Computed values

interstitial Cl at the type-B NiSi2(111)/Si(111) interface, 1.95×10¹⁴ atoms/cm²; hybrid DFT (HSE06) (remark: another sort of site lies lower; an idealized interface; the same calculation in r2SCAN failed its lab check); interstitial energy in the silicon interior with respect to the main interface site 0.95 eV; ΔE (main interface site → interfacial interstitial site) 0.00 eV; energy with respect to the main interfacial site when replacing silicon in the first atomic layer of NiSi2 -0.26 eV; interstitial energy in the NiSi2 interior with respect to the main interface site 3.49 eV